First-principles data

Compound & Case & Theory & Remark & Atoms-in-molecules (AIM) charge on the Si undergoing attack [e] & Leaving N Bader charge [e] & Bader charge of the bromine from the molecule [e] & Atoms-in-molecules (AIM) net charge of the transferred hydrogen [e] \\
\hline
amorphous SiOCN with 11 at.% H (Si40O40N18C10H14 model) & reaction Si-N + HBr → Si-Br + H-N of one molecule with one Si-N bond, at one 1.75 Å bond picked for a low transition state and for a low product, with the attacked Si bonded to 2 O and 2 N, and the leaving N to 3 Si at angles of 125° and 126° to the bond, in the product & r2SCAN+rVV10 & the glass is a bond-switching model & 3.10 & -1.98 & -0.68 & 0.45 \\